[r2SCAN] MgGa2O2 (space group Cm, no. 8): net magnetic moment = 0.00 μB per atom
[r²SCAN+rVV10] Cu2Ni3S4 (space group P21/c, no. 14): net magnetic moment = 0.00 μB per atom
[r²SCAN+U] GdNi3O6 (space group P21/c, no. 14): net magnetic moment = 1.00 μB per atom
[r²SCAN+rVV10] ScNbSe4 (space group P-3m1, no. 164): net magnetic moment = 0.00 μB per atom
[r2SCAN] CoNi2Ge2 (space group Pbcm, no. 57): net magnetic moment = 0.00 μB per atom
[HSEsol] CsNa5Te3 (space group P42/mnm, no. 136): net magnetic moment = 0.00 μB per atom
[r2SCAN] Sc3Ti3Mn6Ge4Si2 (space group P-62m, no. 189): net magnetic moment = 0.81 μB per atom
[r²SCAN+rVV10] VSnAs2 (space group P3, no. 143): net magnetic moment = 0.01 μB per atom